We ran DFT-PBEsol on HfNiP (P6̄m2) (under biaxial strain of +2.4% in the (0001) plane, other dimensions fixed) and found that its lowest optical phonon frequency at Γ (imaginary shown as negative) is 126.0 cm-1.